[DFT (r2SCAN)] ScCu4Si2 (space group R-3m, no. 166): electron occupation of the 3d subshell per scandium atom = 1.9, Sc 3d-band center vs. E_F (occupied states) = -2.08 eV, electron occupation of the 3d subshell per copper atom = 9.7, Cu 3d-band center vs. E_F (occupied states) = -3.51 eV, electron occupation of the 3p subshell per silicon atom = 3.6, Si 3p-band center vs. E_F (occupied states) = -3.49 eV
[DFT (r2SCAN)] Ni7Pt4 (space group P-1, no. 2): electron occupation of the 3d subshell per nickel atom = 8.8, Ni 3d-band center vs. E_F (occupied states) = -2.15 eV, electron occupation of the 5d subshell per platinum atom = 9.0, Pt 5d-band center vs. E_F (occupied states) = -3.94 eV
[DFT (r2SCAN)] Sr2PdO3 (space group Immm): electron occupation of the 4d subshell per palladium atom = 8.6, centre of gravity of the occupied Pd 4d states with respect to the top of the valence band = -2.66 eV, electron occupation of the 2p subshell per oxygen atom = 5.2, centre of gravity of the occupied O 2p states with respect to the top of the valence band = -2.75 eV
[DFT (r2SCAN)] Sr2Pt3AgGa4 (space group P-4m2, no. 115): electron occupation of the 4p subshell per gallium atom = 2.3, Ga 4p-band center vs. E_F (occupied states) = -3.11 eV